DFT results

Within optB86b-vdW, a bilayer of WSiGeN4 (N-Ge-N-W-N-Si-N from the bottom) on MoSi2N4 sliding from AbBcBbA BcCaCcB to AbBcBbA CaAbAaC stacking (sites lettered from the bottom, anions in capitals, strained to a common lattice) (remark: not checked against measurements) is found to have a unit-cell parameter of 2.929 Å, a change in the electrostatic potential rise from the vacuum below to the vacuum above of -223.0 mV, a switchable vertical polarization in 2D (half the absolute difference in areal dipole density between the two states) of 0.987 pC/m and a peak interlayer shear stress (out of AbBcBbA BcCaCcB stacking) of 561 MPa.

Within r2SCAN+rVV10, TiSi2(C54)(001), rearranged from the bare surface, at 3.8 adsorbed N per nm² (1.57 nm² cell) (remark: a rebuilt layer, which a real surface needn't reach; from a provisional projection) is found to have an ICOHP_avg of unbroken back bonds to Si and Ti (pre-modification, surface Ti that bonds to 1 added N) of -1.58 eV and a ⟨ICOHP⟩ after modification (intact back bonds to Si and Ti, surface Ti with 1 added N) of -1.53 eV.

Within RPBE, N diffusion along the coincidence interface of Mo(110) with Ta-terminated WC-type TaN(0001) (matched at 15:14 surface cells, rotated by 0.4°, TaN strained by 1.4% and -0.7%) (remark: the same calculation in r2SCAN missed its lab check; an idealized interface) is found to have an activation energy for diffusion along [-111] (including any defect formation energy) of 2.28 eV, an activation energy for diffusion along [1-12] (including any defect formation energy) of 2.28 eV, an activation energy difference relative to bulk diffusion, along the easiest direction of 1.59 eV and a difference between grain-boundary and bulk activation energies plus segregation energy (lowest-barrier direction) of -0.53 eV.

The band of the skeletal bend at CH bonded to two C and Pt (mixed with the skeletal bend at Pt bonded to eight C; bend of CH bonded to two C and Pt; one mode per cell) at the reacting site after the step Pt(MeCp)Me3 → C9H15Pt* + H* (Pt(MeCp)Me3 dissociates at a C-H bond of the ring's methyl) on bare iridium (111) substrate (1.0 nm² cell) was studied in PBEsol (remark: not checked against measurements; the product may have lower forms), where its out-of-plane IR intensity per cell equals 0.0 km/mol.

Within LAK on r2SCAN geometries, a Zn atom (neighbours O at 1.95, 1.96, 1.98 and 1.99 Å; nearest metal Zn at 2.81 Å; 2.31 Å from the defect) at interstitial H (charge +1; as a hydroxyl; nearest metals Zn at 2.3 Å, Zn at 2.4 Å, Zn at 2.6 Å, Zn at 2.6 Å and Zn at 2.6 Å) in a-In-Zn-O (cation ratio In:Zn = 1:2) (remark: such values missed their lab check; a learned potential made the glass) is found to have a ⁶⁷Zn NMR quadrupolar coupling parameter C_Q of 29.0 MHz and an EFG tensor asymmetry of 0.11.

Within RPBE on r2SCAN+rVV10 geometries, a shorted metal-ferroelectric-metal structure of Pca2_1 Hf0.5Zr0.5O2(001) with W(110) as top and bottom electrodes (8 cation planes thick, ordered alloy, bcc W strained to fit the film, abrupt single-domain model, polarization counted from cubic fluorite, with Mg in place of all the outermost cations and 1 O removed for each outermost cation at its top interface, polarized away from the top interface) (remark: the same calculation in HSE06 missed its lab check; the film became distorted at an interface) is found to have an n-type Schottky barrier with polarisation pointing away from the interface of 2.48 eV, an electron injection barrier at the electrode to which the polarization points of 1.73 eV, a hole barrier Φh at the interface with negative bound polarization charge of 1.70 eV and a p-type SBH (polarization into the interface) of 2.45 eV.

Within rev-vdW-DF2 on r2SCAN+rVV10 geometries, one N2 molecule on free-standing monolayer 1H-MoS2 with a hole of one ring (three Mo and three S columns) (chemisorbed) (remark: one such state, which may not be the lowest) is found to have a magnitude of the largest atomic moment opposing the main one, in its PAW sphere of 0.33 Bohr magnetons and a largest absolute atomic moment inside the PAW augmentation sphere of 0.33 Bohr magnetons.

Within rev-vdW-DF2, the band of the wag of AsH2 bonded to Si (one mode per cell) at the reacting site after the step AsH3(g) → AsH2* + H* (at an adatom and the nearest rest atom (bare Si and bare Si)) on clean Si(111)(2×2) with adatoms (1.5 nm² cell) (remark: the product may have lower forms) is found to have a harmonic vibrational wavenumber ν̃ of 546 cm-1.

One N2 molecule in glassy Y2O3 was studied in PBE0-D3(BJ) on r2SCAN+rVV10 geometries (remark: not checked against measurements; a learned potential made the glass; in some cells the gas is partly an ion, which semilocal DFT favours, or a lower path may be missing, or one of the path's saddles is unconfirmed, so the barrier may be too low), where its activation energy for permeation, from the gas phase to the top of the easiest path through the glass (median of 5 cells) equals 3.49 eV.

Within HSE06, a Na-on-Al substitution in wurtzite AlN (space group No. 186) (net spin 2 μB at charge +2 and 3 μB at charge +1) (remark: the spin is unsure; may be a broken-symmetry spin state) is found to have a total mass-weighted distortion ΔQ (+2/+1) of 0.94 amu^½ Å and a largest atomic displacement between the +2 and +1 charge states of 0.11 Å.

Within r2SCAN with half a core hole, an O atom (neighbours Ga at 1.88 Å (which has 4 O), Ga at 1.91 Å (4 O), Zn at 1.93 Å (3 O); 2.98 Å from the defect) at an O vacancy (charge +2; the missing O was bonded to 2 Ga and 1 Zn; nearest metals Zn at 2.6 Å, Zn at 3.0 Å, Ga at 3.1 Å, Ga at 3.2 Å and Ga at 3.6 Å) in a-Ga-Zn-O (cation ratio Ga:Zn = 2:1) (1 eV broadening, energy scale calibrated to ZnO's measured peak) (remark: such values missed their lab check; a learned potential made the glass) is found to have an O K-edge onset energy (σ = 0.25 Mb) of 532.73 eV, a center of mass of the O K-edge XAS spectrum between 528 and 548 eV of 538.86 eV, a photon energy of the 1st of 3 absorption maxima at the oxygen K edge of 534.4 eV, a position of the 2nd of 3 oxygen K-edge absorption peaks of 537.7 eV and a photon energy at the 3rd of 3 O K-edge absorption maxima of 541.9 eV.

Within RPBE-D3//r2SCAN+rVV10, GaMe3 adsorbed on bare Ge(111), with adatoms and rest atoms (2×2) (coverage 0.60 per nm², intact) (remark: the same calculation in r2SCAN+rVV10 missed its lab check; at best metastable, as a reacted form is lower in r2SCAN+rVV10) is found to have an Ead (negative values indicate attraction to the surface) of -0.61 eV.

an Ir atom inserted into amorphous HfAl2O5 (charge 0, mean over cells' lowest sites) was studied in PBEsol on r2SCAN geometries (remark: not checked against measurements; a learned potential made the glass; the glass settled further in some cells), where its solution energy referenced to bulk Ir equals 4.13 eV and its incorporation energy relative to an isolated Ir atom equals -4.24 eV.

Au on Si's site in zinc-blende SiGe (space group F-43m) (an ordered alloy, charge +1, spin 1, about C1 symmetry, nucleus: Ge with 3 Si at 2.38 to 2.42 Å and 1 Au at 2.50 Å, 2.5 Å from the atom with the most spin) was studied in DD-PBE0 on HSE06 geometries (remark: the ground state is unsure), where its net spin within the atom's Voronoi cell equals 0.162 electrons.

Within r2SCAN+rVV10, the reaction Ga-O + HBr → Ga-Br + H-O of one molecule with one Ga-O bond in glassy InGaZnO4 (at one 1.91 Å bond picked for a low product, with the attacked Ga bonded to 5 O, and the leaving O to 3 Ga at angles of 125° and 131° to the bond) (remark: a learned potential made the glass; other bonds change too; the molecule falls apart with no barrier; includes a lasting rearrangement of the glass) is found to have a zero-point contribution to the energy of reaction (referenced to the isolated molecule and pristine glass) of 0.16 eV.

A surface O atom (bonded to 3 Hf, and to Si of the adsorbate; 1.4 Å below the adsorbate-free surface's top heavy atom) beside intact adsorbed SiH3(NEt2) on hydroxylated m-HfO2(-111) with terminal and bridging OH coverages of 2.3 and 2.3 nm⁻² (coverage 0.76 per nm²) was studied in r2SCAN ΔSCF on r2SCAN+rVV10 geometries (remark: its lab check passed, but had no case like this), where its EB(O 1s) (adsorbate-free surface E_vac = 0, calibrated to one experimental line) equals 535.70 eV, its ΔBE(O 1s) vs. the substrate peak equals 0.49 eV, its initial-state contribution to the O 1s core-level shift relative to the substrate peak equals 0.16 eV and its relaxation contribution to the O 1s chemical shift with respect to the substrate peak equals 0.33 eV.

An ordered monolayer of the phosphonic acid C12H27O3P (R-PO(OH)2 → RPO3H* + ½ H2, R = dodecyl) on unpassivated θ-TaN(0001), Ta-terminated was studied in r2SCAN+rVV10 on rev-vdW-DF2 geometries (remark: not checked against measurements; the uncoated surface has a lower, rebuilt form; a small difference, which magnifies errors; at one density or more, a head's P has sunk onto the metal, so it's no plain phosphonate; at one density or more, a packing with broken molecules is lower, so the layer may not last; at one density or more, a proton has passed between the heads, so the equation gives their average form; at one density or more, a packing that reacted further is lower, so the layer may not last), where its ΔE per added molecule (3.36 → 3.84 molecules/nm², ΔE < 0 favorable) equals -6.9 eV.

Within HSE06, a Fe-on-Ge substitution in tetragonal GeO2 (charge -1, spin 5/2, about D2h symmetry, nucleus: Ge with 6 O at 1.84 to 1.93 Å, 2.87 Å from the atom with the most spin, mean of 2 alike) is found to have a CQ(⁷³Ge) of -25.0 MHz, an asymmetry parameter of the electric-field-gradient (EFG) tensor of 0.36, a net spin within the atom's Voronoi cell of 0.003 electrons, a net s-electron spin within the atom's projector augmented-wave sphere of 0.001 electrons and a p contribution to the site's PAW-sphere spin magnetisation of 0.002 electrons.

solid Zr(C5H9N2)4 (C5H9N2 has SMILES CC(=N)C=C(C)[NH-]) (molecular crystal, space group P21/c, 8 formula units per primitive cell) was studied in rev-vdW-DF2 (remark: this method missed its lab check on differences between like compounds; this functional's sublimation energies depend on the pseudopotentials), where its energy of sublimation in the static-lattice approximation equals 168.2 kJ/mol, its ΔH_subl at 298 K (est., static energy less 2RT) equals 163.3 kJ/mol, its rigid-molecule static sublimation energy (in-crystal molecular geometry) equals 178.4 kJ/mol and its ΔE_intra (crystal conformation → relaxed gas-phase conformation) equals -10.2 kJ/mol.

A pair made of a Sn-on-Ga substitution and a Li-on-Ga substitution in beta-Ga2O3 (in its lowest form at each charge) was studied in DD-r2SCAN (remark: the supercell may bias an open shell's anisotropy; not checked against measurements), where its sensitivity of the defect formation energy to biaxial tensile strain in the (001) plane, charge state +1, electron chemical potential at the VBM equals -174 meV/% and its ∂E_form/∂ε for [100] uniaxial loading with free lateral relaxation, tensile strain positive, charge +1, Fermi energy at the VBM equals -83 meV/%.

Within PBEsol (partly with r2SCAN force constants) + T-matrix and Boltzmann transport, As on N's site in β-Si3N4 (space group P63/m) (6h N site, charge -2, As relaxed off the site, no free-carrier scattering, 1e20 defects/cm³, averaged over directions) (remark: the same calculation in r2SCAN missed its lab check on dopants that give free carriers; the defect's scattering is probably a little low; may not be converged in the phonon mesh; this method makes the pure crystal's conductivity far too high) is found to have a κL at 200 K of 70.4 W/(m K), a κL at 400 K of 42.6 W/(m K) and a κL at 600 K of 32.3 W/(m K).

wet-chemical Si-Ge bond oxidation in SiGe (SiH2(OH)-GeH3 cluster) by aqueous H2O2 containing HF (3 further explicit waters, etchant at 1 mol/L, its parts already together, multistep oxidation) was studied in B3LYP-D4/C-PCM (remark: this method missed its lab check; ωB97M-V's barriers for Ge and SiGe are far above those from measured etch rates), where its rise in G at 25 °C evaluated between the same two points as the ωB97M-V barrier equals 76.8 kJ/mol.

Within HSE06 on r2SCAN geometries, a Zn atom (bonded to 6 O; to 5 O without the defect; 3.63 Å from the defect) at an O vacancy with one H 3.4 Å away (charge -1; as H on metal; the missing O was bonded to 3 In and 1 Zn; the metals nearest to the vacant site are Zn at 1.6 Å, In at 1.9 Å, In at 1.9 Å, In at 2.8 Å and In at 3.4 Å) in a-In-Zn-O (cation ratio In:Zn = 1:1) (remark: such values missed their lab check; a learned potential made the glass; it may ionize in a larger cell; metals trap two of the electrons, and in HSE06 such forms are almost never as stable as charge +1) is found to have a ⁶⁷Zn NMR quadrupolar coupling parameter C_Q of 24.0 MHz.

Within ωB97M-V/SMD//B3LYP-D4, the InSb model cluster In(OH)2(H2O)-SbH2 at the first transition state of its indium–antimony bond cleavage by HBr in aqueous medium (3 further explicit waters, etchant at 1 mol/L, its parts already together, a path on which the metal first binds the new group; at this point: In-Br forms) (remark: the vibrations don't confirm a saddle) is found to have a bond order (Wiberg) of the In–Sb linkage to the departing fragment of 1, an IAO charge on the central In atom of 1.12 e, an intrinsic atomic orbital (IAO) charge of the departing antimony of 0.15 e and an In-Br WBO (bond being formed) of 0.24.

Within r²SCAN, an O atom (bonded to 3 In; 2.90 Å from the defect) at an O vacancy with one H 4.0 Å away (charge -1; as H on metal; the missing O was bonded to 4 In; the metals nearest to the vacant site are In at 1.7 Å, In at 1.9 Å, In at 2.0 Å, Zn at 3.7 Å and Ga at 3.8 Å) in amorphous In-Ga-Zn-O (In:Ga:Zn = 4:1:1) (remark: not checked against measurements; a learned potential made the glass; metals trap two of the electrons, and in HSE06 such forms are almost never as stable as charge +1; without the cell's charged background, about 0.2 eV higher per unit of positive charge; with the core hole its sign may differ) is found to have an initial-state O 1s core-level binding energy shift relative to the O average in the defect-free film of -0.22 eV and an O 1s binding energy shift in the initial-state approximation, relative to the same atom without the defect of 0.21 eV.

Within r²SCAN, (111) cleavage of InP (space group No. 216) (cut between atomic planes 2.56 Å apart, with In outermost on one side and P on the other) (remark: may depend on the slab's thickness) is found to have a maximum local magnetic moment at large rigid separation of 0.21 Bohr magnetons.

the gas-phase oxidative addition Pt(CH3)2(CO) + SiH2Cl2 → Pt(SiH2Cl)(CH3)2Cl(CO) was studied in ωB97X-D3(BJ), where its Hirshfeld charge of the platinum atom in the product equals 0.38 e.

An ordered monolayer of the thiol C8H18S (R-SH → RS* + ½ H2, R = octyl) on bare ZrN(100) surface was studied in r2SCAN+rVV10 on rev-vdW-DF2 geometries (remark: this kind of calculation missed its lab check), where its most favourable monolayer density in terms of energy per molecule (of 3.18, 3.82 and 4.77) equals 3.82 molecules/nm².

Within HSE06, a Sr-on-Ba substitution in tetragonal perovskite BaTiO3 (with the pure elements as reservoirs) (remark: the perfect host is probably unstable at 0 K; not checked against measurements) is found to have a defect formation energy at mid-gap of -0.13 eV, a defect charge state q (EF at midgap) of 0.00 e and a formation energy (charge 0, Fermi level at VBM) of -0.13 eV.

Within DD-PBE0 on HSE06 geometries, a pair made of the Si vacancy and a B-on-Si substitution in 3C-SiC (space group No. 216) (3C polytype, charge -1, spin 1, about Cs symmetry, nucleus: Si with 4 C at 1.85 to 1.90 Å, 3.72 Å from the atom with the most spin, mean of 4 alike) (remark: the ground state is unsure; may be spin-contaminated; the isotropic part lacks core polarization) is found to have an A_iso(²⁹Si) of 13.3 MHz and an anisotropic ²⁹Si hyperfine constant b (A∥ = a + 2b) of 0.28 MHz.

Within r²SCAN, Sc-doped antipolar orthorhombic Pbca HfO2 with 6.25% Sc on the cation sites and 1.56% charge-compensating O vacancies on the O sites (clamped to the polar phase's (001) plane at 0% biaxial strain, in its own lowest orientation, one quasi-random Hf30Sc2O63 cell) (remark: not checked against measurements) is found to have a calculated band gap (counting any defect levels) of 4.05 eV.

Within HSE06, Ge on Zn's site in zinc-blende ZnS (space group F-43m) (net spin 1 μB at charge +1 and 0 μB at charge 0) (remark: such values missed their lab check) is found to have an emission bandwidth at 0 K for electron capture by a center of charge +1 of 0.35 eV and a 0 K emission peak width (FWHM) for capture of a VBM hole by the 0 charge state of 0.30 eV.